First-principles data

With GGA-PBE, we obtain for the (10-10) surface of AlCu in R-3m (4.0 Å film) a near-Fermi-level density of states (DOS, window half-width ≈ 0.2 eV) of 0.475 states/eV per atom.

With PET-OMAD-S (machine-learned potential), we obtain for In2Al5PAs6 in Cm a mean atomic volume of 23.9 Å3/atom.